Simulation summary

hexagonal erbium disilicide ((0001) in-plane biaxial strain of -2%) was studied in PBEsol, where its net magnetization equals 0.76 μB/atom.
Within PBE+D3(BJ), WVS2Se2 (P3m1) is found to have a net magnetization of 0.14 μB/atom.
MoCrTe4 (P-6m2) (+1.5% shear strain between [11-20] and [1-100]) was studied in rev-vdW-DF2, where its net magnetization equals 0.34 μB/atom.
Within PBE, Ga4Ni9Mn3 (P4/mmm) ((001) in-plane biaxial strain of +1.6%) is found to have a net magnetization of 0.85 μB/atom.
Within SCAN, MgFeO2 (R-3m) is found to have a net magnetization of 1.00 μB/atom.
MnCrO4 (Cmmm) was studied in PBE, where its net magnetization equals 0.16 μB/atom. In experiments on Mn0.5Cr0.5O2 (alloy, orthorhombically distorted rutile, CaCl2 type, Pnnm), the saturation moment per atom is 0.107 μB.
Within LDA, TiVO3 (R3c) (on the lattice of TiAlO3) is found to have a net magnetization of 0.22 μB/atom.
Within PBEsol, CoFe5Mn2 (Amm2) is found to have a net magnetization of 1.87 μB/atom.